Crystal, Space group, Method, Result
LaRu2Zn2B, P4/mmm, r2SCAN, density of states at the Fermi energy 0.44 per eV per atom
tetragonal Y2Pt3AuSi4, "P-4m2, No. 115", r2SCAN, absorption cross section per unit volume of a small sphere in water from 400 to 700 nm 19 μm²/μm³; absorption cross section per unit volume of a small sphere in water from 700 to 1350 nm 7.6 μm²/μm³
Ir3Ge7-type Mo3Sb7, -, r2SCAN, Mo 4d contribution to N(EF) in states per eV per Mo atom 1.54; Sb 5s contribution to N(EF) in states per eV per Sb atom 0.022; Sb 5p contribution to N(EF) in states per eV per Sb atom 0.56
Mg2ZnInGa, P21/m, r2SCAN, In quadrupolar coupling constant CQ (absolute value) 214 MHz; max. NQR freq. (In) 34.7 MHz; EFG Vzz (Ga) 5.32 ×10²¹ V/m²; electric field gradient asymmetry η at the gallium nucleus 0.41; Ga quadrupolar coupling constant CQ (absolute value) 22.0 MHz; max. NQR freq. (Ga) 11.3 MHz